First-principles data

According to r2SCAN meta-GGA, W2SnP [P4mm] has a ρ of 12.94 g/cm3, an average nearest-neighbor distance of 2.592 Å, a unit-cell edge length a of 3.229 Å, a c-axis lattice parameter of 6.366 Å and an average nearest-neighbor distance at the 9-coordinate Sn site of 2.961 Å.
At the r2SCAN meta-GGA level, La2Cr4SiGe3C2 [I4mm] shows a formation energy from the elements of -0.42 eV/atom.